Computed values

Al10As3P5Sb2 in Pm by DFT-r2SCAN (remark: doubtful: it includes the strain energy of another functional's geometry) -> energy of mixing from Al5As4Sb and Al5P4Sb in the R-3m structure 7.793 meV/atom
Al10AsP7Sb2 in Pm by DFT-r2SCAN (remark: doubtful: it includes the strain energy of another functional's geometry) -> energy of mixing from Al5As4Sb and Al5P4Sb in the R-3m structure 3.356 meV/atom